crystal; symmetry; functional; atomic volume [Å^3/atom]
K3H(CO3); R-3c; r²SCAN+rVV10; 16.1